Calculated properties

With HSE, we obtain for tetragonal SrHfO₃ [I4/mcm] a calculated band-gap energy of 5.65 eV. As measured, SrHfO3 (cubic perovskite, Pm-3m) has a band gap of 6.1 eV.
With mBEEF, we obtain for monoclinic Ag₂CoAu₉ [C2/m] a calculated band-gap energy of 0.00 eV.
Calculations on tetragonal B₂CSe [I4̄2d] with HSE yield a calculated band-gap energy of 1.59 eV.
Calculations on InSbTe4 [P-1] with r²SCAN yield a calculated band-gap energy of 0.00 eV.
With HSE, we obtain for Be2Zn3Se2Te3 [R3m] a calculated band-gap energy of 2.10 eV.
With GGA-PBEsol, we obtain for cubic Cs₂KMoF₆ [Fm3̄m] a calculated band-gap energy of 1.90 eV.
Calculations on trigonal MoF₆ [P3̄1m] (in the ReF₆ lattice) with HSE06+D3(BJ) yield a calculated band-gap energy of 5.77 eV.
With HSE06+D3, we obtain for tetragonal CO₂ [P4₂/mnm] (at 4 GPa) a calculated band-gap energy of 8.51 eV.
Calculations on rhombohedral Pb₄ZnS₂Se₃ [R3̄m] with HSE12s+SOC yield a calculated band-gap energy of 0.15 eV.
Calculations on rhombohedral HfZn₃Ga₃ [R3̄m] with v2-sregTM yield a calculated band-gap energy of 0.00 eV.
With mBEEF, we obtain for orthorhombic MnPtCo₄ [Cmmm] a calculated band-gap energy of 0.00 eV.
With LDA, we obtain for TaSn2S6 [R-3] (on the lattice of VSn2S6) a calculated band-gap energy of 0.00 eV.
Calculations on α-Bi2SeO5 [Aem2] (+1.5% biaxial strain in the (010) plane) with r2SCAN+D3(BJ) yield a calculated band-gap energy of 3.48 eV.
Calculations on AuF2 [Cmce] with HSE06+D3(BJ) (remark: doubtful: a missing or small moment may come from starting with too little spin, or none) yield a calculated band-gap energy of 0.00 eV.
Calculations on tetragonal TiNi₆Bi [P4/mmm] with r²SCAN yield a calculated band-gap energy of 0.00 eV.
Calculations on orthorhombic Au₇AgPdSn₃ [Imm2] with PBEsol+DMFT yield a calculated band-gap energy of 0.00 eV.